Computed values

Crystal & Case & Functional & Remark & Result \\
\hline
hydroxylated α-Al2O3(0001), with 15.3 bridging OH per nm² & reaction (O)2AlMe* + H2O → (O)2Al(OH)* + CH4 (co-reactant's ligand exchange; following O-H* + AlMe3 → O-AlMe2* + CH4 and then O-H* + O-AlMe2* → (O)2AlMe* + CH4; the grafted Al is bonded to one Al, two O and one OH of the surface), 1.37 nm² cell & HSE06-D3(BJ)//r2SCAN+rVV10 & not checked against measurements & adsorption energy prior to reaction, negative for binding -0.65 eV; reaction energy ΔE, separated reactants → separated products -0.87 eV; E_rxn at the most stable site found (separated products vs. separated reactants) -1.31 eV; reaction energy from separated reactants to adsorbed products, before desorption -1.05 eV; desorption energy of the volatile product 0.18 eV \\
adlayer of Cp on Al-terminated γ-TiAl(110) & in-plane cell area 1.83 nm² & rev-vdW-DF2 & not checked against measurements; the surface itself rearranges & adlayer formation energy per adsorbate at 4.9/nm², with gaseous CH₄ and H₂ as reference states 5.94 eV \\
Ru(0001) (clean surface) & reaction RuO4 → RuO3* + O* at a full inhibitor layer of thiophene (bound by thiophene → C4H4S*; 2.5 per nm²), A = 1.57 nm² per cell & optB88-vdW//r2SCAN+rVV10 & not checked against measurements; other bonds change too & final-state energy with products adsorbed, relative to reactants at infinite separation -3.00 eV \\
formation of CH₃CH(CH₃)CH₃* and Al* from Al(CH₃CH(CH₂)CH₃)* and H* on the Al/Ir-terminated (110) surface of IrAl & - & rev-vdW-DF2 & this method puts whole depositions too far uphill & reaction energy with each species adsorbed separately 0.64 eV \\
the reaction Mo((CH3)3CN)(N(CH3)2)2* → Mo((CH3)3CN)(N(CH3)2)* + N(CH3)2* on Mo(110) & - & harmonic transition-state theory on r2SCAN+rVV10//rev-vdW-DF2 & the same calculation in rev-vdW-DF2 missed its lab check on barriers & log10 of the forward rate constant in s⁻¹ at 200 °C 6.7; log10 of the forward rate constant in s⁻¹ at 300 °C 7.8; log10 of the forward rate constant in s⁻¹ at 400 °C 8.6; base-10 logarithm of the per-site reverse rate constant in s⁻¹ at 300 °C and unit coverages 3.2 \\
gas-phase reaction Hf(CH3O)(MeCp)2(CH3) + SiH(NH2)3 → HfH(CH3O)(MeCp)2 + Si(CH3)(NH2)3 & second reactant: a molecular model of a hydride on nitride; surface modeled: silicon nitride & ωB97X-D3(BJ) & - & entropy of the singlet transition state relative to the separated reactants at 298 K and 1 bar -213.4 J/(mol K); zero-point energy of the singlet transition state relative to the separated reactants 11.3 kJ mol⁻¹ \\
α-cristobalite SiO₂ (101) with silanol number αOH = 4.9 nm⁻² (single silanols) & In atom (bonded to 3 C, and to O of the surface) of intact adsorbed InEt3, 0.61 nm⁻² coverage & PBEsol ΔSCF on r2SCAN+rVV10 geometries & not checked against measurements & core-level In 3d5/2 binding-energy shift (relative to In bonded to 3 C in gaseous InEt3) -1.07 eV \\
amorphous InGaZnO₄ cooled from the melt at 3 K/ps & O atom (bonded to 1 Ga and 3 Zn; 3.75 Å from the defect) at an O vacancy (charge +2; the missing O was bonded to 1 In, 1 Ga and 2 Zn; nearest metals Zn at 2.1 Å, In at 2.2 Å, Zn at 2.3 Å, Ga at 2.6 Å and Ga at 3.6 Å) & DFT-r2SCAN & not checked against measurements; a learned potential made the glass; includes a lasting rearrangement of the glass; without the cell's charged background, about 0.2 eV higher per unit of positive charge; with the core hole its sign may differ & initial-state ΔBE(O 1s) vs. the O mean in the defect-free film -0.05 eV; initial-state O 1s core-level binding energy shift relative to the same atom in the defect-free structure -0.06 eV \\